At the r²SCAN+rVV10 level, RbKBe2Cl6 (C2/c, #15) shows an enthalpy of formation of -1.94 eV per atom. At the r²SCAN+rVV10 level, C10H8N2O7P2Sn3 (P-1, #2) shows an enthalpy of formation of -0.68 eV per atom. According to r²SCAN+rVV10, Ca3Pd2Bi3 (Cmcm, #63) has an enthalpy of formation of -0.83 eV per atom. According to r2SCAN, V6WCr (Cmmm) has an enthalpy of formation of 0.01 eV per atom. At the r2SCAN level, HfTa4Nb2 (Ama2) shows an enthalpy of formation of 0.08 eV per atom. According to r2SCAN, IrPtB (Fdd2, #43) has an enthalpy of formation of -0.25 eV per atom. At the r²SCAN+U level, NaPbFeO4 (Pmc2_1, #26) shows an enthalpy of formation of -1.48 eV per atom. According to r2SCAN, Ta3Al2Si4 (C2, #5) has an enthalpy of formation of -0.41 eV per atom. According to r²SCAN+rVV10, La4As3Se (P2/c, #13) has an enthalpy of formation of -1.99 eV per atom. At the r2SCAN level, Ce2Co4GeP3 (P-4m2, #115) shows an enthalpy of formation of -0.89 eV per atom. According to r²SCAN+rVV10, CsNd2CuSe4 (Cmcm, #63) has an enthalpy of formation of -1.76 eV per atom. At the r²SCAN+rVV10 level, CsNbS3 (P2_1/m, #11) shows an enthalpy of formation of -1.33 eV per atom. At the r2SCAN level, Ag2GeP2 (I-42d, #122) shows an enthalpy of formation of -0.01 eV per atom. At the r2SCAN level, YZr5Si5O20(PO4) (C222) shows an enthalpy of formation of -3.38 eV per atom. At the r2SCAN level, TlCuFeSe2 (I-4m2, #119) shows an enthalpy of formation of -0.35 eV per atom. At the r²SCAN+rVV10 level, NaTl4I5 (Immm, #71) shows an enthalpy of formation of -0.85 eV per atom.